Computed values

According to r²SCAN+rVV10, the polar Pca2₁ phase of ZrO2 with 6.25 cat.% Si ((111) layer, 0% biaxial strain, one quasi-random Zr30Si2O64 structure, lowest polarization-inversion path found with no constraint on the path, 32 formula units) has a volume per cation at the transition state of 33.80 Å³ and a calculated electronic band gap (at the transition state) of 4.50 eV.
According to ωB97M-V//ωB97X-D3(BJ), the gas-phase dissociation Co(C2Me2)(CO)(NO) → Co(C2Me2)(NO) + CO (C2Me2: 2-butyne) (remark: not checked against measurements; far from the other functionals; spin-contaminated) has a bond strength (BDE, 0 K) of 1.08 eV.
At the DFT (r2SCAN) level, a Ga atom (neighbours O at 1.82, 1.86 and 1.93 Å; nearest metal Ga at 2.78 Å; 1.76 Å from the defect) with the most spin in its sphere at an O vacancy (charge +1; the missing O was bonded to 2 Ga; nearest metals Ga at 1.8 Å, Ga at 1.9 Å, Ga at 2.6 Å, Ga at 3.6 Å and Ga at 3.6 Å) in Ga2O3 with an amorphous structure (remark: a learned potential made the glass; the structure isn't a minimum in HSE06; this form is never the stable one in HSE06) shows a s-projected atomic spin population (PAW sphere) of 0.108 electrons, an α minus β p-electron population in the atom's PAW sphere of 0.122 electrons and an atomic d spin population ρd within the PAW radius of 0.003 electrons.
At the r²SCAN on r²SCAN+rVV10 geometries level, a surface Co atom (bonded to 7 Si, and to Si of the adsorbate; 0.6 Å below the adsorbate-free surface's top heavy atom) beside intact adsorbed SiH2 on pristine CoSi2(111) terminated by a complete Si–Co–Si triple layer (θ = 0.91 nm⁻²) shows an atoms-in-molecules (AIM) charge on Co in the ground state of -1.16 e and an atoms-in-molecules (AIM) charge on Co with the core vacancy present and its charge counted of -0.83 e.
At the transition-state theory on r²SCAN+rVV10 level, the reaction Si-O + NH3 → Si-NH2 + H-O of one molecule with one Si-O bond in porous organosilicate glass (SiCOH) with two methyl groups to three Si (modelled as Si27C18O45H54) (at one 1.64 Å bond picked for a low transition state, with the attacked Si bonded to 3 O and 1 C, and the leaving O to 2 Si at an angle of 128° to the bond) (remark: not checked against measurements; the glass is a bond-switching model; no tunnelling or back reaction) shows a log10 of the attempt frequency in s⁻¹ at 900 °C, including the zero-point energy factor of 11.2.
At the r²SCAN + defect scattering theory level, germanium at the ruthenium position (Ge_Ru) in cubic ruthenium monosilicide (RuSi) (space group Pm-3m) (remark: not checked against measurements) shows a dρ_0/dc (c → 0) of 4.97 μΩ cm per at.%.
At the r²SCAN ΔSCF on HSE06 geometries level, a C atom (bonded to 4 Si at 1.74 to 1.84 Å; 2.2 Å from the defect's centre; 1.8 Å into the 4H-SiC from the interface at the Si face (0001) of 4H-SiC) at a C dangling bond (backed by three Si, a C adatom over a second-layer C) (charge 0; spin moment 1 μB; 0.4 Å into the amorphous SiO2 from the interface at the Si face (0001) of 4H-SiC) in a stack of SiO2 on the polar planes of SiC (4H polytype, model 2) (remark: atoms' shifts narrowly missed their lab check; one small model of the interface; the mean of any spin-split line) shows a C 1s core-level shift (CLS) referenced to the average binding energy inside the 4H-SiC with the defect absent of -1.07 eV.
According to rev-vdW-DF2 on r²SCAN+rVV10 geometries, the reaction Si-H + NH3 → Si-NH2 + H2 of one molecule with one Si-H bond in hydrogenated amorphous silicon carbonitride (SiCN:H) with 39% H (modelled as Si36N22C28H54) (mean over 3 typical bonds) (remark: barely checked against measurements; the glass is a bond-switching model; probably about 0.2 eV too low, to judge by coupled cluster on molecules; at some sites it includes a lasting rearrangement of the glass) has a relative TS energy ΔETS (w.r.t. the gas-phase reactant and guest-free glass) of 1.72 eV.
At the PBEsol on r²SCAN+rVV10 geometries level, an isolated slab with 6 metal-atom layers built from bulk ferroelectric Pca21 HfO2 in the (001) orientation (1 by 2 cell, polar axis c, positive face gains 3 F⁻ and negative face has as many O swapped out for F per 52 Å² cell) (remark: not checked against measurements; includes the effect of the field from its faces' net charge; it may have no barrier to the lower form; only metastable) shows a surface excess energy per unit area, averaged over the top and bottom surfaces and referenced to the crystal and free HF and H2O at 0 K of 0.551 J m⁻² and a relative energy ΔE with the bulk m-phase (P21/c) and isolated HF and H2O at 0 K as reference states of 210.2 meV per cation.
At the r²SCAN + SOC level, trigonal MoNiP8 (space group P-31c) (r2SCAN-optimized geometry) shows an average Fermi velocity of 3.17 ×10⁵ m/s.
At the PBE0-D3(BJ) level, the gas-phase reaction SiH2(NH2Me) → SiH2 + MeNH2 shows a reactant Si-N distance to the leaving group of 2.013 Å, a total WMBO to the leaving ligand of 0.57, an inverse compliance constant of the breaking bond of 127 N/m, a q_Bader(leaving ligand) in the reactant of 0.03 e and an electronic dissociation energy to unrelaxed fragments of 157 kJ mol⁻¹.
At the r²SCAN+rVV10 level, the band of the umbrella of CH3 bonded to C (one mode per cell) at the reacting site before the step Et* + H* → C2H6 (earlier: C2H6 dissociates at a bond to H) on bare Ru(0001) (1.0 nm² cell) (remark: such values missed their lab check in r2SCAN+rVV10) shows a harmonic vibrational wavenumber ν̃ of 1377 1/cm and a harmonic wavenumber with deuterium substituted for hydrogen of 1079 1/cm.
At the DFT (r2SCAN) level, platinum at a substitutional site (Pt_Ge) in germanium (Ge) (remark: the spin is unsure) shows an unpaired electron number in the q = 0 state of 0.0, an unpaired electron number in the q = -1 state of 1 and a Pt local moment for q = -1 (PAW sphere) of 0.21 μ_B.
At the ωB97M-V//r²SCAN+rVV10 level, the reaction O-H* + Hf(NMe2)4 → O-Hf(NMe2)3* + HNMe2 (Hf(NMe2)4 = tetrakis(dimethylamido)hafnium) at a full inhibitor layer of CF3COOH (bound by CF3COOH + OH* → C2O2F3* + H2O; 3.4 per nm²) on OH-terminated amorphous SiO2 (4.1 OH nm⁻²) (1.45 nm² periodic slab model) (remark: not checked against measurements; one patch of a glass that a learned potential made; the slab has a lower form) shows a reaction energy before product desorption, relative to the separated reactants of -1.04 eV and a net reaction energy with reactants and products at infinite separation of -0.63 eV.
At the harmonic transition-state theory on optB88-vdW//rev-vdW-DF2 level, the elementary step *SiHN(C(CH3)(NCH3))(CH3) → *SiN(C(CH3)(NCH3))(CH3) + *H over IrSi(011) (Si-terminated, cell with b < a < c) (remark: the same calculation in rev-vdW-DF2 missed its lab check on barriers) shows a base-10 logarithm of the forward reaction rate constant in s⁻¹ at 200 °C of 6.1, a base-10 logarithm of the forward reaction rate constant in s⁻¹ at 300 °C of 7.3, a base-10 logarithm of the forward reaction rate constant in s⁻¹ at 400 °C of 8.2 and a log10 of the reverse rate constant in s⁻¹ at 300 °C, per site at unit coverages of 7.0.
At the HSE06 (relaxed in HSE06) level, N on O's site in amorphous In-Ga-Zn oxide (In:Ga:Zn = 2:1:3) (at an O site originally bonded to In at 2.10 Å, In at 2.10 Å, Zn at 2.17 Å, In at 2.26 Å, Fermi level at the conduction band minimum, against ½N2 and ½O2) (remark: a learned potential made the glass; not checked against measurements, and a related check on crystals missed; one site in one model) shows a formation energy in charge state +1 of 5.32 eV, a formation energy in charge state 0 of 4.79 eV and a formation energy in charge state -1 of 4.27 eV.
According to PBE0-D3(BJ)//ωB97X-D3(BJ), the gas-phase dissociative ionization e⁻ + HNsBu2 → CH3CH2CHNHCH(CH3)CH2CH3 + CH3⁺ + 2 e⁻ (parent molecule: di-sec-butylamine) has a thermodynamic threshold energy at 0 K of 13.25 eV.
According to r²SCAN+rVV10, wurtzite GaN with Zn on 8.33% of the cation sites and Zr on 8.33% of the cation sites (stress-free, one quasi-random Ga40Zn4Zr4N48 cell) has a mean in-plane Born effective charge of Ga (plane normal to c) of 2.68 e, an average Born effective charge of Ga, ∥ c of 2.80 e, a mean in-plane Born effective charge of Zn (plane normal to c) of 1.92 e, an average Born effective charge of Zn, ∥ c of 2.11 e, a mean in-plane Born effective charge of Zr (plane normal to c) of 3.83 e and an average Born effective charge of Zr, ∥ c of 4.44 e.
At the ωB97X-D3(BJ) level, gaseous Bi(OtBu)⁻ (doublet, anion of: (tert-butoxo)bismuth) shows an E_ZPE of 3.389 eV.
According to LAK on r²SCAN geometries, a Zn atom (bonded to 4 O; 3.81 Å from the defect) at interstitial H (charge -1; as a hydroxyl; nearest metals Ga at 2.4 Å, Zn at 2.5 Å, Ga at 2.5 Å, Zn at 2.7 Å and Zn at 2.8 Å) in amorphous InGaZnO4 cooled from the melt at 3 K/ps (remark: such values missed their lab check; a learned potential made the glass; it may ionize in a larger cell; metals trap two of the electrons, and in HSE06 such forms are almost never as stable as charge +1; includes a lasting rearrangement of the glass; the sign means little, as η is near 1) has a ⁶⁷Zn quadrupolar coupling constant C_Q of 15.3 MHz.
At the scalar-relativistic MP2 level, an isolated neutral Li–Al atom pair (lowest state found, impact parameter b = 0, vs. Ecm) (remark: not checked against measurements) shows an apsis of the collision at 1 eV of 1.839 Å, an apsis of the collision at 3 eV of 1.554 Å, an apsis of the collision at 10 eV of 1.152 Å, an apsis of the collision at 30 eV of 0.834 Å, an apsis of the collision at 100 eV of 0.577 Å and an apsis of the collision at 300 eV of 0.3746 Å.
According to r²SCAN+rVV10, NaNbO3 perovskite (stress-free, space group Cc, pseudocubic axes a ≤ b ≤ c) (remark: not checked against measurements; functionals give different space groups) has a mean bridging-anion bond angle between neighbouring octahedra of 154.4 degrees and a largest absolute difference between a cell angle and 90° of 0.9 degrees.
At the r²SCAN+rVV10//rev-vdW-DF2 level, the decomposition step of surface-bound cyclic C(CH2CH3)(O)CHCHCHCHCH to cyclic C(CH2CH3)(O)CCHCHCHCH plus adsorbed H on Mo(321) (remark: not checked against measurements) shows a ΔE of reaction with adsorbates at infinite separation of -0.40 eV.
According to ωB97X-D3(BJ), gaseous Zn(allyl)Cl (name: (allyl)chlorozinc) has an E_ZPE of 1.945 eV.
According to HSE06 on r²SCAN geometries, an O atom (bonded to 3 In; 2.48 Å from the defect) at an O vacancy holding two H (charge +2; as one H on metal and a hydroxyl; the missing O was bonded to 2 In and 2 Zn; nearest metals In at 2.0 Å, Zn at 2.1 Å, In at 2.7 Å, Zn at 3.3 Å and Zn at 3.4 Å) in amorphous In-Zn-O with In:Zn = 2:1 (remark: such values missed their lab check; a learned potential made the glass) has a ¹⁷O QCC (C_Q) of 4.77 MHz.
According to RPBE, the (213) twin boundary in θ-CuAl2 (remark: not checked against measurements; may depend on the cell's size) has a work of separation of 1.79 J m⁻².
At the PBE0-D3(BJ)//ωB97X-D3(BJ) level, the electron-induced loss of a singly charged hydrogen cation from gas-phase BHCl2 leaving neutral BCl2 and 2 free electrons (remark: not checked against measurements) shows a thermodynamic threshold energy at 0 K of 17.91 eV.
At the r²SCAN+rVV10 level, Cu substituting for Zr in free-standing monolayer 1T-ZrS2 (remark: a lower bound, as the guest's own compounds aren't counted; not checked against measurements) shows a ΔEf, neutral charge state, Zr-rich, Cu supplied by fcc Cu of 6.87 eV and a ΔEf, neutral charge state, S-rich, Cu supplied by fcc Cu of 1.68 eV.
At the optB88-vdW//rev-vdW-DF2 level, Ru–F bond cleavage in adsorbed RuF, leaving Ru* and F*, on RuAl(100) with Al termination (remark: the same calculation in rev-vdW-DF2 missed its lab check; an earlier saddle may be higher; the top lies below the separated reactants or products) shows an energy barrier for the surface reaction from the adsorbed initial state of -0.06 eV.
According to PBEsol on rescaled r²SCAN geometries, a freestanding 0.67-nm-thick (111)-oriented thin film of cubic iridium (Ir) (space group Fm-3m) (3 monolayers, 300 K, transport along [10-1]) (remark: not checked against measurements) has a Sharvin conductance per width GSh/W at a Fermi-level offset of -0.2 eV of 18.7 G₀/nm, a Sharvin conductance per width GSh/W at a Fermi-level offset of -0.1 eV of 18.4 G₀/nm, a Sharvin conductance per width GSh/W at a Fermi-level offset of +0.1 eV of 17.9 G₀/nm and a Sharvin conductance per width GSh/W at a Fermi-level offset of +0.2 eV of 17.4 G₀/nm.
At the hybrid DFT (HSE06) level, interstitial H near the interface of amorphous Al2O3 on amorphous InGa3Zn2O8 (5.7 Å into the amorphous Al2O3 from interface 2, bonded to 1 O at charge +1, bonded to 2 Al at charge -1) (remark: one site in one model; one charge is only metastable; its depth differs with its charge; this method missed its lab check; includes rebonding) shows a mass-weighted distortion ΔQ (+1/-1) of 10.2 amu^½ Å.
According to ωB97M-V//ωB97X-D3(BJ), the gas-phase dissociation AuMe2(PMe3)⁻ (in loosely held pieces) → AuMe(PMe3) + CH3⁻ (remark: not checked against measurements) has an energy of dissociation at 0 K of 2.18 eV.